Simulation summary

compound & space group & method & formation energy per atom [eV atom⁻¹] \\
\hline
NiPd & R-3m & PET-OMat-S (machine-learned potential) & 0.05 \\